Formula  Case  Theory  Remark  Result
one Cd atom on suspended single-layer 1H-MoSe₂ with two vertically aligned Se vacancies, one per face  relaxed adsorption geometry  r2SCAN+rVV10  this method missed its lab check  distance from the sheet's mid-plane 2.57 Å
one Pb atom on a free-standing 1H-WSe₂ monolayer with an Se tetravacancy, two adjacent sites vacant in both the top and bottom faces  at the transition state for crossing the sheet  r2SCAN+rVV10  -  distance from the sheet's mid-plane 0.91 Å; Bader charge of Pb -0.08 e; Hirshfeld moment of Pb 0.00 μB; net spin moment 0.0 μB; shortest Pb-W distance 2.60 Å; deformation energy of the sheet 3.25 eV
isolated Ta atom on suspended defect-free single-layer 2H-WSe₂, strained 4% biaxially in tension  at the transition state for crossing the sheet  r2SCAN+rVV10  -  distance from the sheet's mid-plane 3.52 Å; Bader charge of Ta 0.73 e; shortest Ta-Se distance 2.61 Å; deformation energy of the sheet 0.08 eV
one Mo atom on a free-standing 1H-MoSe₂ monolayer with an Se tetravacancy, two adjacent sites vacant in both the top and bottom faces  at the transition state for crossing the sheet  r2SCAN+rVV10  -  distance from the sheet's mid-plane 1.33 Å; Hirshfeld moment of Mo 0.63 μB